DFT results

When Nb3Sb2Te5 (I-43m) is calculated with r2SCAN, the volume is 24.2 Å³ per atom.
We ran r2SCAN+rVV10 on CsDySb2Te5 (Pnma) (remark: 4f levels left out) and found that its calculated band gap is 0.97 eV.
When CaSiAs2 (Pna2_1) is calculated with r2SCAN, the largest coupling of a longitudinal thickness vibration is 1.9 %, the largest longitudinal piezoelectric strain coefficient is 6.0 pC/N, the largest longitudinal piezoelectric stress coefficient is 0.46 C/m², the largest transverse coefficient e31,f of a clamped film is 0.30 C/m², the largest longitudinal piezoelectric voltage coefficient is 46.7 mV m/N and the largest harvesting figure e31,f²/ε is 0.7 GPa.
We ran r2SCAN+D4 on the (11-20) surface of W6Mo (R-3m) and found that its surface energy is 3.76 J/m².